First-principles data

With GGA-PBEsol, we obtain for the (001) surface of rock-salt SnAs (space group Fm-3m) (17.1 Å film) (remark: doubtful) a density of electronic states g(E) within roughly 0.2 eV on either side of the Fermi level of 0.500 states/eV per atom.

With GGA-PBEsol, we obtain for Ge2BiSbSe5 (space group Cm) a mean Se–neighbor distance (4 nearest neighbors) of 2.818 Å.